Simulation summary

## monoclinic Ga2O3, Ga vacancy adjacent to a F-for-O substitution (V_Ga–F_O), CN(Ga site) = 4 O at 1.84 Å on average, CN(O site) = 3 Ga at 1.91 Å on average, total moment 3 μ_B in the +1 charge state and 2 μ_B in the 0 charge state, using the metastable structure of the 0 charge state
r²SCAN results
remark: the spin is unsure; from an extrapolated curve; such barriers missed their lab check, and real ones can be far lower
electron capture barrier from Marcus theory (initial charge state +1): 0.86 eV

## anatase TiO2 (space group I41/amd), Cr on Ti's site, net spin 1 μB at charge +3 and 2 μB at charge +2
DD-r²SCAN results
remark: the same atoms are lower as another defect; the spin is unsure; the carrier changes its orbital on the way; the host also self-traps holes; such barriers missed their lab check, and real ones can be far lower
Marcus-theory energy barrier to hole capture, initial charge +2: 0.02 eV

## c-Si, Cu interstitial adjacent to Zn on a lattice site (Cu_i–Zn_Si), spin state with total moment 1 μB for defect charge 0 and 0 μB for defect charge -1
r²SCAN results
remark: such barriers missed their lab check, and real ones can be far lower
electron capture barrier from Marcus theory (initial charge state 0): 1.59 eV

## theta-Al2O3, H interstitial (H_i), spin state with total moment 1 μB for defect charge 0 and 0 μB for defect charge -1
HSE06 results
remark: one charge is never the lowest (negative U); such barriers missed their lab check, and real ones can be far lower
electron capture barrier from Marcus theory (initial charge state 0): 0.08 eV
classical hole capture barrier at charge -1 from the configuration coordinate diagram: 0.26 eV
Marcus-theory energy barrier to hole capture, initial charge -1: 0.07 eV

## cubic Y2O3, Y vacancy (V_Y), 6-fold O-coordinated Y site, mean distance 2.28 Å, total magnetic moment 3 μB for q = +2 and 2 μB for q = +1
DD-r²SCAN results
remark: the spin is unsure; the host also self-traps holes; such barriers missed their lab check, and real ones can be far lower
Marcus-theory energy barrier to hole capture, initial charge +1: 0.00 eV

## cubic GaAs, As vacancy adjacent to a Sn-for-Ga substitution (V_As–Sn_Ga), spin state with total moment 0 μB for defect charge 0 and 1 μB for defect charge -1
r²SCAN results
remark: the same atoms are lower as another defect; other motions may carry the capture; such barriers missed their lab check, and real ones can be far lower
Marcus-theory energy barrier to hole capture, initial charge -1: 0.15 eV

## monoclinic HfO2 (space group P2_1/c, no. 14), interstitial O adjacent to a H interstitial (O_i–H_i), μ_tot(q = +2) = 1 μB, μ_tot(q = +1) = 0 μB, q = +1 in a metastable atomic configuration
HSE06 results
remark: the pair isn't bound at some charges; one vibration describes it poorly; one charge is only metastable; from an extrapolated curve; such barriers missed their lab check, and real ones can be far lower
electron capture barrier from Marcus theory (initial charge state +2): 1.77 eV